DFT results

When the (111) surface of Cu7Ag [Fm-3m] is calculated with the study of adsorption in HSE06+D4 (starting from r2SCAN's structures) (remark: on one of two sides that nearly tie), the adsorption energy of S by HSE06+D4 is -1.58 eV.
We ran the study of adsorption in HSE06+D4 (starting from r2SCAN's structures) on a Cu$_2$PS$_4$(112) slab [I$\bar{4}$, no. 82] and found that its adsorption energy of S by HSE06+D4 is -0.31 eV.
We ran the study of adsorption in HSE06+D4 (starting from r2SCAN's structures) on a Hg$_2$BeTe$_3$(100) slab [Cmc2$_1$, no. 36] and found that its adsorption energy of S by HSE06+D4 is 0.81 eV.
When the (100) surface of ZrNi4In [F-43m] is calculated with the study of adsorption in HSE06+D4 (starting from r2SCAN's structures), the adsorption energy of S by HSE06+D4 is -2.64 eV.
When a Ca$_3$AlSb$_3$(100) slab [Pnma, no. 62] is calculated with the study of adsorption in HSE06+D4 (starting from r2SCAN+rVV10's structures), the adsorption energy of S by HSE06+D4 is -1.08 eV.
When the (010) surface of Ag2CdSiTe3Se [Cm] is calculated with the study of adsorption in HSE06+D4 (starting from r2SCAN+rVV10's structures), the adsorption energy of S by HSE06+D4 is -0.07 eV.
We ran the study of adsorption in HSE06+D4 (starting from r2SCAN's structures) on the (0001) surface of NbRh3Al2 [P-3m1] and found that its adsorption energy of S by HSE06+D4 is -1.43 eV.
We ran the study of adsorption in HSE06+D4 (starting from r2SCAN's structures) on a LiCu$_3$(112) slab [I4/mmm, no. 139] and found that its adsorption energy of S by HSE06+D4 is -1.92 eV.
We ran the study of adsorption in HSE06+D4 (starting from r2SCAN's structures) on the (0001) surface of Pt2Ag [P-3m1] and found that its adsorption energy of S by HSE06+D4 is -1.627 eV.
We ran the study of adsorption in HSE06+D4 (starting from r2SCAN+rVV10's structures) on the (001) surface of Ag3BiSe4 [C2/m] and found that its adsorption energy of S by HSE06+D4 is -0.11 eV.
When a EuGe2-type strontium digermanide(11$\bar{2}$0) slab is calculated with the study of adsorption in HSE06+D4 (starting from r2SCAN's structures), the adsorption energy of S by HSE06+D4 is -1.51 eV.
We ran the study of adsorption in HSE06+D4 (starting from r2SCAN+rVV10's structures) on a SrCaGe(001) slab [Pnma, no. 62] and found that its adsorption energy of S by HSE06+D4 is -2.55 eV.